DFT results

We ran HISS on ruthenium in an interstitial position in m-HfO2 (total magnetization (μB): 0 for q = 0, 1 for q = -1, metastable minimum for q = 0) (remark: a lower electronic state was found; one charge is never the lowest (negative U); the host also self-traps holes; such values missed their lab check) and found that its Eem^vert (h⁺ capture, initial q = -1) is 3.56 eV.